DFT results

r²SCAN molecular dynamics gives the Al PKA in aluminium arsenide [F$\bar{4}$3m, No. 216] (4 As nearest neighbours, 144-atom supercell at 0 K, initial velocity ~3° from [$\bar{1}$$\bar{1}$$\bar{1}$] and 68° from the vector to one of those neighbours, aimed to miss the As atom 4.2 Å ahead by 2.1 Å) (remark: not checked against measurements) a stored defect energy after relaxation (9.09 eV PKA) of 5.43 eV and a stored defect energy after relaxation (9.95 eV PKA) of 5.43 eV.
r2SCAN meta-GGA predicts that the Se PKA in tungsten(IV) selenide (2H, 3-fold W-coordinated PKA, 150 atoms, T = 0 K, r2SCAN+rVV10 lattice constants, PKA direction [-0.11 -0.89 1 -0.55] at 104° to a bond, impact parameter 1.2 Å on the Se atom 4.9 Å ahead, one run, E$_{PKA}$ = 11.9 eV) (remark: not checked against measurements) has a total formation energy of the relaxed residual defects of 6.83 eV.